Within DFT (LDA), trigonal CsGeSbI₆ in P312 (under an applied pressure of 3 GPa) is found to have an atomic volume of 39 A^3/atom.

Within HSE06+D3, monoclinic HfZrS₃Se in Pm is found to have a theoretical energy gap of 1.5 eV.

Within DFT (PBEsol), orthorhombic CaS₃ in Aea2 is found to have a m_e* of 0.62 m₀.

tetragonal GaN in P4₂/mnm was studied in DD-r²SCANH, where its theoretical energy gap equals 3.5 eV. In the lab, GaN (wurtzite, P63mc) shows a band gap of 3.45 eV (298 K).

NaRa2O6Br in Fm-3m was studied in TM, where its E_form equals -1.5 eV/atom.

Within PET-OMAD-S (machine-learned potential), cubic TaWTiRu in F-43m is found to have an E_form of -0.1 eV/atom.

Within DFT (r2SCAN), rhombohedral La₂LuAlS₆ in R3 is found to have a direction-averaged hole mass m_h (harmonic mean) of 0.576 m₀.

Within DFT (r2SCAN), cubic Cr₃Ge in Pm-3m is found to have a theoretical energy gap of 0.0 eV. Experimentally, Cr3Ge (A15, Pm-3n) has a band gap of 0 eV (a metal, no gap).

Within DFT (PBEsol), tetragonal Ta₂WAl in P4/mmm is found to have a lowest zone-center optical phonon frequency (negative if imaginary) of 119.0 1/cm, a 300 K lattice-scattering resistivity in the basal plane of 21.15 micro-ohm cm, a phonon resistivity ρ_ph parallel to c at T = 300 K of 34.36 micro-ohm cm, an e-ph coupling constant of 0.304 and an electronic mean free path ℓ at 300 K of 6.993 nm.

Within GFN1-xTB (tight binding), tetragonal Ga₇NAs₆ in I-4m2 is found to have an atomic volume of 22 A^3/atom.

Within DFT (LDA), orthorhombic AlInAsBi in Pmm2 (lattice fixed to that of AlInSbBi) is found to have a theoretical energy gap of 0.0 eV.

Within PET-OMat-S (machine-learned potential), cubic NbTiMn₄ in F-43m is found to have an atomic volume of 13 A^3/atom.